First-principles data

* IrNiOs (1 1 0) in Imm2: the study of adsorption in HSE06 (starting from r2SCAN's structures) nitrogen adsorption energy calculated with the HSE06 hybrid functional -0.67 eV, oxygen adsorption energy calculated with the HSE06 hybrid functional 0.23 eV, HSE06 adsorption energy difference ΔE_N* − ΔE_O* -0.90 eV